| compound | symmetry | system | theory | remark | ω_harm [1/cm] | harmonic vibrational frequency with the defect's ¹¹B replaced by ¹⁰B [1/cm] |
|---|---|---|---|---|---|---|
| α-quartz SiO₂ | P3₂21 | interstitial B, charge -1, C1 symmetry, local vibrational mode: the 2nd highest of 2, an asymmetric Si-B-Si stretch, in a phonon gap | r2SCAN | its lab check passed, but had no case like this | 928 | 959 |